DFT results

When a freestanding (100)-oriented tetragonal HfO2 (P42/nmc) thin film with a thickness of 8 cation layers (indexed on a 3.6 × 3.6 × 5.2 Å cell, with 3 NH3 taken up on each face per 37 Å² cell) is calculated with r²SCAN+rVV10 (remark: not checked against measurements; some molecules are loosely bound and turn easily; sensitive to the arrangement of H), the unsigned vacuum potential jump ΔV_vac between opposite faces is 0.06 eV.
We ran LDA on r²SCAN+rVV10 geometries on a freestanding (112)-oriented tetragonal ZrO2 (P42/nmc) thin film with a thickness of 8 cation layers (indexed on a 3.6 × 3.6 × 5.2 Å cell, with 1 HF taken up on each face per 37 Å² cell) (remark: not checked against measurements; it may have no barrier to the lower form; sensitive to the arrangement of H; only metastable) and found that its unsigned vacuum potential jump ΔV_vac between opposite faces is 0.00 eV.
When an unsupported 5-cation-layer Hf0.5Zr0.5O2 (-111) slab cleaved from the monoclinic P21/c phase (Hf and Zr in alternate planes, with 3 HCl taken up on each face per 44 Å² cell) is calculated with LDA on r²SCAN+rVV10 geometries (remark: not checked against measurements; sensitive to the arrangement of H), the unsigned vacuum potential jump ΔV_vac between opposite faces is 0.01 eV.